{"formula": "ZnCuY2", "sg": "Fm-3m", "xc": "r2SCAN", "unscreened plasma energy of the conduction electrons [eV]": 4.43, "lowest plasmon frequency [eV]": 12.26, "plasmonic FOM (−Re ε/Im ε) at 633 nm": 0.08, "solar absorptance at zero transmittance [%]": 45, "visible light transmission (VLT) through a 10 nm film [%]": 38, "mean imaginary part of the interband dielectric function from 800 to 2500 nm": 25}
{"formula": "AgMgSr4", "sg": "P2_1/m", "xc": "r2SCAN", "E_f [eV per atom]": -0.1}